## Rb₂Cu₂MnCl₆ [C2/m]
HSE06 results
theoretical E_g: 3.6 eV